Simulation summary

crystal; space group; system; method; result
As1 Au1 Cu1 K4 P1; Cm; -; hybrid DFT (HSE06); "lattice constant a 7.574 angstrom; lattice parameter b 9.969 angstrom; unit-cell edge length c 5.996 angstrom; volumetric mass density 3.836 g/cm³; ⟨dNN⟩ 2.841 angstrom; lattice angle β of the conventional cell 90.88 degrees"
Ni2 Sc1 Si3; I4/mmm; +3% uniaxial strain along [100], other dimensions held; DFT (r2SCAN); "N(E) within ~0.4 eV of EF 0.468 states/eV per atom; strain energy 9.139 meV atom⁻¹; stress along the uniaxial loading direction (positive for tension) 6.996 GPa"
Cu4 K1 S3; P4/mmm; -2% biaxial strain in the (001) plane; hybrid DFT (HSE06); average volume per atom 17 Å³/atom
Cd1 Pb1 S1 Se1; Cm; on the lattice of PbHgSSe; DFT-PBEsol; "⟨dNN⟩ 2.677 angstrom; mean first-shell distance at the Cd site 2.726 angstrom"
Co1 Ni1 Ru3 Si5; P4mm; at 8 GPa; hybrid DFT (HSE06); N(E) within ~0.2 eV of EF 0.204 states/eV per atom
Mn2 Pd9 Zr1; P4/mmm; -; PET-OMat-S (machine-learned potential); average volume per atom 16 Å³/atom
F3 Na1 V1; Imma; -; PBEsol+DMFT; "long-time d-shell moment in the paramagnet (maximum over sites) 2.988 μ_B; largest instantaneous d-shell magnetic moment 3.014 μ_B"
Ag2 Ca1 La2 Se6 Sr1; Pm; -; vdW-DF3-opt1; computed smallest direct gap 1.280 eV
Co1 Ni1; Pmma; at 10 GPa; DFT (LDA); average volume per atom 10 Å³/atom
Al1 Ge1 O6 Ta1; P4_2nm; -; DFT (r2SCAN); Debye temperature ΘD from the average sound velocity 690.1 K
Ge1 Lu4 S2 Si1; Cmmm; -; DFT (r2SCAN); "volumetric mass density 8.351 g/cm³; ⟨dNN⟩ 2.774 angstrom; lattice constant a 7.863 angstrom; lattice parameter b 11.11 angstrom; unit-cell edge length c 3.937 angstrom; mean Lu-site bond distance (CN = 6) 2.780 angstrom"
In1 La1 Mg2 Si1; I4mm; -; PET-MAD-S 1.6 (machine-learned potential); "Hill shear modulus 37.65 GPa; E_Hill 93.73 GPa; second-order elastic constant C11 103.0 GPa; second-order elastic constant C12 45.72 GPa; second-order elastic constant C13 37.34 GPa; second-order elastic constant C33 104.2 GPa"